We ran WC on Ga2AsSb in P3m1 (on the lattice of Al2AsSb) and found that its lowest optical phonon at the zone centre (negative if imaginary) is 44.19 cm⁻¹. We ran PET-OMat-S (machine-learned potential) on BaPb2S3 in P-3m1 and found that its volume is 29.2 Å³/atom. We ran GW (G0W0 from PBE) on HfTiO4 in P-4m2 and found that its calculated band gap is 3.95 eV. Measurements on HfTiO4 (orthorhombic, Pbcn) find an optical gap of 3.42 eV (film, annealed, indirect allowed transition, XPS Hf:Ti 0.38:0.62, optical absorption). When rhombohedral CrPbSTe in R3m, #160 is calculated with MACE-MPA-0 (machine-learned potential) (remark: not the ground state; doubtful: it relaxed to a cell whose proportions differ from the given one's by over 8%), the elastic constant C44 is 3.41 GPa and the Poisson's ratio (Hill average) is 0.403.